Task: estimate the MACE-MPA-0 (machine-learned potential) result for hexagonal BaZrS₃ (P6₃/mmc, No. 194).
Answer: mean atomic volume 26.5 A^3/atom